DFT results

At the r2SCAN shifted to the HSE06 gap level, BaPrS6Sn2 (Pmc2_1) shows a refractive index in the long-wavelength limit of 2.69, an electronic part of the relative permittivity (εel) of 7.25, an index of refraction at 589 nm of 2.96, an optical birefringence (λ → ∞) of 0.042, a birefringence Δn at 589 nm of 0.021 and an energy at which direct absorption first reaches 1 per micrometre of 1.70 eV.
At the r2SCAN+rVV10 shifted to the HSE06 gap level, Br2I2PbTl2 (I4/mmm) shows a refractive index in the long-wavelength limit of 2.31, an electronic part of the relative permittivity (εel) of 5.33, an index of refraction at 589 nm of 2.53, an optical birefringence (λ → ∞) of 0.242, a birefringence Δn at 589 nm of 0.291 and an energy at which direct absorption first reaches 1 per micrometre of 2.55 eV.
According to r2SCAN+rVV10 shifted to the HSE06 gap, C11H16O5 (P-1) has a refractive index in the long-wavelength limit of 1.60, an electronic part of the relative permittivity (εel) of 2.55, an index of refraction at 589 nm of 1.61, an optical birefringence (λ → ∞) of 0.076, a birefringence Δn at 589 nm of 0.080 and an Abbe number of 65.
According to r2SCAN+U shifted to the HSE06 gap, CaFeNbO7Zr (C2/c) has a refractive index in the long-wavelength limit of 2.14, an electronic part of the relative permittivity (εel) of 4.58, an index of refraction at 589 nm of 2.21, an optical birefringence (λ → ∞) of 0.070, a birefringence Δn at 589 nm of 0.075 and an Abbe number of 23.
According to r2SCAN shifted to the HSE06 gap + spin-orbit coupling, Br6Li2SbTl (R-3) has a refractive index in the long-wavelength limit of 2.13, an electronic part of the relative permittivity (εel) of 4.52, an index of refraction at 589 nm of 2.29, an optical birefringence (λ → ∞) of 0.029, a birefringence Δn at 589 nm of 0.037 and an energy at which direct absorption first reaches 1 per micrometre of 2.64 eV.
According to r2SCAN shifted to the HSE06 gap, AsBe2P3Si2 (C2) has a refractive index in the long-wavelength limit of 2.95, an electronic part of the relative permittivity (εel) of 8.69, an index of refraction at 589 nm of 3.18, an optical birefringence (λ → ∞) of 0.023, a birefringence Δn at 589 nm of 0.035 and an energy at which direct absorption first reaches 1 per micrometre of 3.04 eV.
At the r2SCAN shifted to the HSE06 gap level, F6LiPdSr (C2) shows a refractive index in the long-wavelength limit of 1.58, an electronic part of the relative permittivity (εel) of 2.48, an index of refraction at 589 nm of 1.61, an optical birefringence (λ → ∞) of 0.054, a birefringence Δn at 589 nm of 0.058 and an energy at which direct absorption first reaches 1 per micrometre of 2.67 eV.
According to r2SCAN+rVV10 shifted to the HSE06 gap, Ca3Ce2ThP6 (C2/m) has a refractive index in the long-wavelength limit of 3.51, an electronic part of the relative permittivity (εel) of 12.3, an index of refraction at 589 nm of 3.51, an optical birefringence (λ → ∞) of 0.314, a birefringence Δn at 589 nm of 0.669 and an energy at which direct absorption first reaches 1 per micrometre of 1.45 eV.
At the r2SCAN+rVV10 shifted to the HSE06 gap level, Br6Ca2Sn (R-3m) shows a refractive index in the long-wavelength limit of 1.98, an electronic part of the relative permittivity (εel) of 3.91, an index of refraction at 589 nm of 2.06, an optical birefringence (λ → ∞) of 0.045, a birefringence Δn at 589 nm of 0.051 and an Abbe number of 16.
At the r2SCAN+rVV10 shifted to the HSE06 gap level, Bi2NpSe6Tl3 (C2/m) shows a refractive index in the long-wavelength limit of 3.41, an electronic part of the relative permittivity (εel) of 11.6, an index of refraction at 589 nm of 4.15, an optical birefringence (λ → ∞) of 0.059, a birefringence Δn at 589 nm of 0.180 and an energy at which direct absorption first reaches 1 per micrometre of 1.52 eV.
At the r2SCAN shifted to the HSE06 gap level, Cu2Na2O6Te (C2/m) shows a refractive index in the long-wavelength limit of 1.83, an electronic part of the relative permittivity (εel) of 3.37, an index of refraction at 589 nm of 1.88, an optical birefringence (λ → ∞) of 0.282, a birefringence Δn at 589 nm of 0.336 and an Abbe number of 22.
According to r2SCAN shifted to the HSE06 gap, AlMgS4Y (Imma) has a refractive index in the long-wavelength limit of 2.28, an electronic part of the relative permittivity (εel) of 5.22, an index of refraction at 589 nm of 2.40, an optical birefringence (λ → ∞) of 0.018, a birefringence Δn at 589 nm of 0.017 and an energy at which direct absorption first reaches 1 per micrometre of 3.16 eV.